Computed values

| Compound | Space group | Case | Method | Remark | Valence band maximum below the vacuum level [eV] |
|---|---|---|---|---|---|
| SnPb5S6 | P2/m, No. 10 | (110) surface, thickness t = 3.6 Å | PBEsol | - | 4.00 |
| Ca2AuO2Br | R-3m | (11-20) surface, 7.5 Å film | HISS+SOC | - | 5.39 |
| GaBP2 | P3m1, No. 156 | (11-20) surface, thickness t = 3.5 Å | r2SCAN | - | 5.72 |
| Na2H6PtO6 | P-3 | sheet, 1 layer | LDA | - | 5.03 |
| BaHfAs2 | R-3m | (11-20) surface, 4.0 Å film | r2SCAN | - | 3.98 |
| ordered Sr0.2Ca0.8S | C2/m, No. 12 | (100) surface, thickness t = 11.6 Å | PBEsol+D3(BJ) | - | 4.54 |
| NaCsPo | P4/nmm, No. 129 | (100) surface, thickness t = 5.4 Å | PBEsol | - | 3.01 |
| CuB2C8N8 | - | sheet | HSE06 | - | 10.74 |
| Ga5N2P3 | Imm2, No. 44 | (100) surface, thickness t = 5.4 Å | LDA | - | 5.36 |
| SbS2 | - | sheet | HSE06 | doubtful: the cell's symmetry or starting geometry may have kept it from a lower structure | 5.27 |
| Ga2AlN2P | Imm2 | (100) surface, 8.5 Å film | HISS | - | 6.38 |
| HgCd2Te3 | Pmn21, No. 31 | (100) surface, thickness t = 9.2 Å | LDA | - | 5.36 |
| K2RbI3 | P-3m1, No. 164 | (10-10) surface, thickness t = 13.1 Å | r2SCAN | - | 4.88 |
| CaZrP2 | - | (11-20) film, about 9 Å thick (on the ordered crystal's own axes) | r2SCAN | - | 3.99 |
| Ga2In2PSb3 | P3m1, No. 156 | (11-20) surface, thickness t = 6.5 Å | PBEsol | - | 4.99 |
| Rb2Sb2Al2O7 | P-3m1 | (10-11) surface, 12.7 Å film | PBEsol | - | 4.80 |
| rutile VO2 | - | (110) surface, thickness t = 6.4 Å | HSE06 | - | 7.12 |
| FrICl2 | R-3m, No. 166 | (10-10) surface, thickness t = 10.9 Å | SG4 | - | 5.67 |
| InAgKCl6 | C2, No. 5 | (100) surface, thickness t = 13.8 Å | r2SCAN+SOC | - | 6.74 |
| Zn4HgSTe4 | Imm2, No. 44 | (100) surface, thickness t = 8.5 Å | r2SCAN | - | 5.61 |
| SnZr4Se10 | C2/m, No. 12 | atomically thin sheet, 1 monolayer | r2SCAN+D3(BJ) | - | 6.07 |
| TlCaSbCl6 | P312, No. 149 | (11-20) surface, thickness t = 3.5 Å | HSE06 | - | 7.21 |
| ZnCaGe | P63/mmc, No. 194 | (11-20) surface, thickness t = 8.5 Å | HSE06 | - | 3.75 |
| CrSbSe | P213, No. 198 | (001) surface, thickness t = 9.4 Å | r2SCAN | - | 4.99 |
| InAl3PAs3 | P3m1 | (11-20) surface, 8.1 Å film | PBEsol | - | 5.43 |
| LiBr | - | film with its surfaces parallel to the (11-20) planes, approx. thickness 8 Å, I instead of the outermost Br | MS2 | - | 7.04 |
| RbSnCl3 | P21/m | (100) surface, 11.0 Å film | r2SCAN+D3(BJ)-ATM | - | 6.17 |
| Sb2S3 | - | neutral v_Sb defect (3-fold site) in a sheet, simulation box of 30 atoms | r2SCAN | doubtful | 5.79 |
| Cu2ZrS3 | C2/m | (001) surface, 12.8 Å film | HSE06 | - | 5.28 |
| GeO2 | Pna21, No. 33 | (010) surface, thickness t = 7.2 Å | PBEsol | - | 7.91 |
| CaMgO2 | - | (010) film, about 9 Å thick, with Cu for the outermost Mg | r2SCAN | - | 4.23 |
| MgCdHgTe3 | Cm | (010) surface, 9.2 Å film | SCAN+rVV10 | - | 5.54 |